First-principles data

a free-standing Hf0.5Zr0.5O2 slab (parent phase: monoclinic P21/c, orientation: (110), cation layers: 8) (alternating Hf/Zr planes, 3 extra O in peroxide form per face per 38 Å² cell) was studied in r2SCAN+rVV10 (remark: not checked against measurements), where its mean cation Bader charge in cation layer 1 (counted from the face with the higher vacuum level) equals 2.62 e, its mean cation Bader charge in cation layer 2 (counted from the face with the higher vacuum level) equals 2.64 e, its mean cation Bader charge in cation layer 3 (counted from the face with the higher vacuum level) equals 2.66 e, its mean cation Bader charge in cation layer 4 (counted from the face with the higher vacuum level) equals 2.66 e, its mean cation Bader charge in cation layer 5 (counted from the face with the higher vacuum level) equals 2.66 e and its mean cation Bader charge in cation layer 6 (counted from the face with the higher vacuum level) equals 2.66 e.